Computed values

ωB97M-V//r²SCAN+rVV10 with a CCSD(T) cluster correction gives the etch step (*NH)3SiF + CH3F(g) → (*NH)2SiF2 + *NH(CH3) (CH3F breaking the Si-N back bond; NH in place of three of the site's O neighbours) on hydroxylated α-cristobalite SiO2(101) surface with a single-silanol density of 4.9 OH/nm² (1.63 nm² surface cell) (remark: not checked against measurements) an adsorption energy E_ads prior to reaction, with negative values for exothermic adsorption of -0.38 eV and a reaction energy with the separated reactants as the zero of energy of -0.58 eV. LAK on r²SCAN geometries gives an O atom (neighbours Ga at 1.87 Å (which has 4 O), Zn at 1.97 Å (3 O), In at 2.17 Å (5 O), Zn at 2.34 Å (3 O); 2.69 Å from the defect) at interstitial H (charge -1; as H on metal; nearest metals Zn at 1.6 Å, Zn at 1.8 Å, Zn at 3.3 Å, Ga at 3.4 Å and Ga at 3.7 Å) in amorphous InGaZnO4 of low density (5.24 g/cm³) (remark: such values missed their lab check; a learned potential made the glass; usually not the lowest form at this charge; the sign means little, as η is near 1) a nuclear quadrupole coupling constant C_Q of ¹⁷O of 2.28 MHz and an electric field gradient asymmetry parameter of 0.99.